Computed values

[OFR2] Cs4Mg2Zn2As3P in Fmm2: effective mass of electrons = 0.23 m_e